PBE0 run on Cs3TaO4 in P-43m finished: theoretical minimum direct energy gap = 4.36 eV, ρ_calc = 4.82 g/cc
r2SCAN+rVV10 run on K2PrSbS4 in Cm finished: compression modulus = 38 GPa
r²SCAN run on KY2AgO4 in P-3m1 finished: theoretical minimum direct energy gap = 3.76 eV
r²SCAN run on MnNiAl4 in I41/amd finished: shear modulus of elasticity = 74 GPa, elastic modulus = 185 GPa